AgInSeTe in #160, +2.4% biaxial strain in the (0001) plane by HSE06 (remark: doubtful) -> ⟨vF⟩ 3.959 10⁵ m/s
ZnPtSn in F-43m by MACE-MPA-0 (machine-learned potential) -> lowest Γ-point phonon frequency excluding acoustic modes (imaginary reported as negative) 122.5 cm-1
Nb5Mn4Cu in #123 by SOGGA (remark: doubtful: it includes the strain energy of another functional's geometry) -> formation enthalpy -0.07 eV atom⁻¹
YAgCuIn in #216 by PBEsol -> formation enthalpy -0.36 eV atom⁻¹
krypton in #166 by LDA (remark: doubtful: it includes the strain energy of another functional's geometry) -> total energy relative to the hexagonal close-packed (A3) phase 0.58 meV/atom
CrCo2PdN in P4/mmm by PBEsol+SOC -> net spin moment 0.95 μ_B/atom
VNiAs in #62 by rMS-RPBEl -> calculated band gap Eg 0.00 eV
Co5NiSi6 in C2/m by MACE-MPA-0 (machine-learned potential) -> V/N 10.5 A^3/atom